Simulation summary

tetragonal GaIn₅P₂As₄ (P4mm), at 4.5 GPa; r²SCAN; average volume per atom: 20.6 Å3/atom
trigonal NiCoIr₂Si₂ (P3m1); rev-vdW-DF2; electronic density of states near the Fermi level (within about 0.4 eV): 0.563 states/eV per atom